KBC7 (space group P-6m2) was studied in r2SCAN+rVV10, where its shear modulus μ equals 69 GPa and its Young's modulus equals 171 GPa.

Within DFT-r2SCAN, MoBa29O32 (space group Cmmm) is found to have a bulk modulus K of 70 GPa.

Within DFT-r2SCAN, Tb2CdS4 (space group Pnma) is found to have a formation energy per atom of -1.9 eV per atom.

Within DFT-HSE06, Ga5NaO8 (space group P4332) is found to have a computed direct band gap of 4.49 eV, a computed SOC-corrected band gap of 4.38 eV, a density ρ of 5.76 g/cm3 and a decomposition energy (negative if stable) of 18 meV/atom.